{"compound": "CuAg4Ga2", "space_group": "Cmmm, no. 65", "method": "r2SCAN meta-GGA", "C11 [GPa]": 143, "C12 [GPa]": 90.0, "C13 [GPa]": 52.9, "C22 [GPa]": 125, "C23 [GPa]": 89.5, "C33 [GPa]": 133}
{"compound": "SrMgGa", "space_group": "P4/nmm, no. 129", "method": "r2SCAN meta-GGA", "calculated band gap [eV]": 0.00}
{"compound": "Pt2FeGa", "space_group": "P4/mmm, no. 123", "method": "r2SCAN meta-GGA", "average Bader volume of Pt [Å^3]": 18.1, "average Bader volume of Fe [Å^3]": 10.2, "average Bader volume of Ga [Å^3]": 10.8}
{"compound": "YPd2Ga", "space_group": "R-3m, no. 166", "method": "r2SCAN meta-GGA", "main component V_zz of the EFG tensor at Ga [×10²¹ V/m²]": 10.4, "quadrupole asymmetry parameter for gallium": 0.00, "magnitude of e²qQ/h at the Ga site [MHz]": 42.8, "highest-frequency Ga NQR line [MHz]": 21.4}
{"compound": "FrAsCl6", "space_group": "C2/c, no. 15", "method": "r2SCAN+rVV10", "formation energy relative to the convex hull [meV/atom]": 0.0, "D_calc [g/cm³]": 3.74, "formation energy E_f calculated with spin–orbit coupling (SOC) [eV per atom]": -1.141}
{"compound": "Mg2CdBr6", "space_group": "P-31m", "method": "r2SCAN+rVV10", "conduction-band effective mass parallel to the ab plane [m_e]": 0.37, "electron effective mass m_e* along the c direction [m_e]": 0.42}
{"compound": "Rb2LaCu3F12", "space_group": "R-3m, no. 166", "method": "r2SCAN meta-GGA", "nearest-neighbour bond length d(Cu–F) [angstrom]": 1.88, "nearest-neighbour bond length d(La–F) [angstrom]": 2.47, "nearest-neighbour bond length d(Rb–F) [angstrom]": 2.69}
{"compound": "Tl2LaYSe4", "space_group": "P2/m, no. 10", "method": "HSE06 hybrid DFT", "calculated direct band gap [eV]": 2.00, "calculated band gap with SOC [eV]": 1.76, "calculated SOC-corrected minimum direct gap [eV]": 1.96}